First-principles data

1. Fe₂Co (I4/mmm, tetragonal): DFT (r2SCAN) unit cell dimension a 2.830 Å, length of lattice vector c 8.626 Å
2. Pt₃Ni₂CuAl₆ (P2/m, monoclinic), Au_Ni, 1 in 4: DFT (PBEsol) unit cell dimension a 5.940 Å, b-axis length 3.109 Å, length of lattice vector c 9.347 Å, doped-site bond distance d_avg, averaged over the 14 nearest neighbours 2.838 Å, relative change in volume per atom 2.407 %